First-principles data

cyclo[C(CH2O)CHCHCHCH]_ad + O_ad → cyclo[C(CHO)CHCHCHCH]_ad + OH_ad on the (111) surface of Pt
functional: r2SCAN+rVV10//rev-vdW-DF2
remark: not checked against measurements
reaction energy at infinite separation of the adsorbed species: -0.45 eV

argutite (GeO2), substitutional ruthenium impurity at the germanium site (Ru(Ge)), charge 0, spin 1, about D2h symmetry, nucleus: O with 3 Ge at 1.87 to 1.92 Å, 3.46 Å from the atom with the most spin, mean of 4 alike
functional: HSE06 hybrid DFT
principal component of A(¹⁷O) with the smallest absolute value: -0.82 MHz
principal component of A(¹⁷O) with the second-largest magnitude: -1.19 MHz
¹⁷O principal hyperfine coupling constant (largest in magnitude): -2.00 MHz
core correction A_1c to the ¹⁷O Fermi-contact hyperfine coupling: 0.09 MHz

O vacancy near the interface of SiO2 on Si-strained Si0.75Ge0.25(001), 5.7 Å into the amorphous SiO2 from interface 1, total charge 0, reaction: Si-Si + HF → Si-F + H-Si
functional: RPBE
remark: one path at one site in one model; not checked against measurements
activation energy of the reverse reaction: 3.09 eV

MgO(100) with each replaced O exchanged for 2 F, 5.7 per nm², starting from the bare surface, recoil ejection of MgF from the surface, Mg at z_top − 0.16 Å (z_top = highest atom), MgF kicked as one unit along the outward normal with its shared ligands, bonded to the surface via 1 Mg-O, 3 Mg-F and 2 F-Mg, A = 1.41 nm², T = 0 K, 16.85 eV recoil, single trajectory
functional: r2SCAN molecular dynamics
normal translational energy of MgF at t = 6.25 fs: 15.95 eV
normal translational energy of MgF at t = 12.56 fs: 14.27 eV
normal translational energy of MgF at t = 18.97 fs: 12.29 eV
normal translational energy of MgF at t = 25.47 fs: 10.43 eV
normal translational energy of MgF at t = 33.14 fs: 8.66 eV
normal translational energy of MgF at t = 41.96 fs: 7.09 eV

BN (F-43m), interstitial B, net spin 0 μB at charge +1 and 1 μB at charge 0, in a metastable form at charge +1
functional: HISS
remark: one vibration describes it poorly; such values missed their lab check
Huang-Rhys parameter for charge state +1, from the relaxed geometry of charge state 0: 13
effective phonon energy ħΩ in charge state +1, along the +1/0 configuration coordinate: 98 meV
Huang-Rhys parameter for charge state 0, from the relaxed geometry of charge state +1: 24
effective phonon energy ħΩ in charge state 0, along the +1/0 configuration coordinate: 104 meV

α-quartz SiO2, substitutional nitrogen impurity at the oxygen site paired with sodium in an interstitial position (N(O)–Na(i)), charge -1, spin 1/2, about C1 symmetry, nucleus: O with 2 Si at 1.63 Å, 4.08 Å from the atom with the most spin
functional: DD-PBE0 on HSE06 geometries
remark: this charge is never the stable one
isotropic part of the ¹⁷O hyperfine tensor: -9.66 MHz
¹⁷O dipolar hyperfine coupling T (A∥ = a_iso + 2T): -0.81 MHz
¹⁷O C_Q: -5.50 MHz
integrated spin magnetization in the atom's Voronoi volume: 0.018 electrons

the aqueous cleavage of the Si-Sb bond of Si(OH)3-SbH2 (a cluster model of antimony-doped silicon) by HF2⁻, 3 further explicit waters, etchant at 1 mol/L, associative path
functional: r2SCAN-D4/SMD//B3LYP-D4
remark: this method missed its lab check; the change with temperature is unreliable
base-10 logarithm of the per-bond Eyring rate in s⁻¹ at 80 °C and an etchant concentration of 1 mol L⁻¹: 3.9

diffusion of Al on interstitial sites along the (11-22) twin boundary in TaN of WC type
functional: r2SCAN meta-GGA
remark: not checked against measurements; some host atoms leave their sites in the lowest form
segregation energy of the defect from the TaN lattice interior (negative = trapped at the boundary): -9.44 eV

GaN, substitutional iron impurity at the gallium site paired with beryllium in an interstitial position (Fe(Ga)–Be(i)), net charge +2, electron spin 5/2, roughly Cs local symmetry
functional: PBEsol on HSE06 geometries
net unpaired spin on all beryllium atoms combined: 0.02 electrons
net unpaired spin on all iron atoms combined: 3.83 electrons
net unpaired spin on all gallium atoms combined: 0.17 electrons
net unpaired spin on all nitrogen atoms combined: 0.98 electrons

O vacancy near the monoclinic-ZrO2(001)/amorphous-SiO2 interface, site in the amorphous SiO2 film, 6.2 Å off interface 2, CN = 2 (Si)
functional: HSE06 hybrid DFT
remark: one site in one model; this method missed its lab check
Fermi-contact term A_iso for Si-29, atom of highest spin density, q = +1: -1147.6 MHz

Ti3SiC2 (P6_3/mmc, No. 194), migration of the oxygen interstitial, kick-out configuration with O in place of C at the energy minimum, transport in the fastest direction, lying within the (001) plane
functional: r2SCAN + harmonic transition-state theory
remark: not checked against measurements; the lowest interstitial has a host atom off its site, which may take a high barrier to reach; most of the impurity would be trapped at vacancies, so a measured diffusivity would be lower; reaching this path from the most stable site may cost more
log₁₀ D (D in m²/s) at 100 °C: -22.7
log₁₀ D (D in m²/s) at 400 °C: -15.5
log₁₀ D (D in m²/s) at 800 °C: -12.2
apparent activation energy of the diffusion coefficient at 400 °C: 1.19 eV
base-10 logarithm of the Arrhenius prefactor for diffusion in m²/s at 400 °C: -6.6

MgZn3Se4 (P-43m), Na on Zn's site, an ordered alloy, in the growth that favours it most, with chemical potentials relative to the elements of -1.96 eV for Na and -1.66 eV for Zn
functional: r2SCAN with HSE06 band edges + a polaron self-interaction correction
remark: not checked against measurements
defect formation energy ΔH_D,q (q = 0, E_F = E_V): 1.36 eV